DFT results

orthorhombic INZn2 (Pnma), Te_I center, 1 in 8 / hybrid DFT (HSE06) / unit-cell edge length a: 6.348 Å / b: 6.270 Å / c lattice constant: 8.057 Å / mean separation between the doped site and its nearest neighbour (NN): 2.835 Å / lattice volume change on a per-atom basis: -0.077 %
tetragonal O4SnSr2 (P4_2/ncm), P_O center (site 1 of 3), 1 in 16 / DFT (r2SCAN) / unit-cell edge length a: 5.995 Å / c lattice constant: 12.35 Å / average distance from the dopant site to its 2 nearest neighbors: 2.431 Å / lattice volume change on a per-atom basis: 6.583 %
orthorhombic AlAsIn3Sb3 (Pmm2), Ge_Al center, 1 in 4 / DFT (r2SCAN) / unit-cell edge length a: 4.526 Å / b: 8.984 Å / c lattice constant: 6.294 Å / average distance from the dopant site to its 4 nearest neighbors: 2.688 Å / lattice volume change on a per-atom basis: 0.795 %
trigonal MoN2Ta3 (P3m1), P_N center (next to 6 Ta), 1 in 8 / DFT (r2SCAN) (remark: doubtful: the cell may not be fully relaxed) / unit-cell edge length a: 3.127 Å / c lattice constant: 9.625 Å / lattice volume change on a per-atom basis: 3.789 %